Interstitial Cl (Cl_i) diffusion in 4H-carborundum (path: the lowest for long-range travel within one plane, charge +1) was studied in r2SCAN (remark: not checked against measurements), where its ΔP_min, lowest principal value of the transition-state elastic dipole tensor less the orientational average of the ground-state one (P > 0 for expansion) equals -19.8 eV, its middle eigenvalue of ΔP = P_saddle − ⟨P_ground state⟩, with ⟨ ⟩ the average over orientations (positive for lattice expansion) equals 3.7 eV and its max. principal value of the migration dipole tensor, transition state minus orientational average of the ground state (> 0 for expansion) equals 25.9 eV.